Calculated properties

We ran r²SCAN on Ba2Ir3O10 in C2/m and found that its ρ is 8.59 g/cm3, its energy above the convex hull of competing phases is 28 meV per atom, its energy of cohesion is 5.08 eV/atom and its DOS(EF) is 0.17 per eV per atom.
When the (10-12) surface of InGaS3 in P31c is calculated with r²SCAN+rVV10, the surface energy is 0.6 J/m².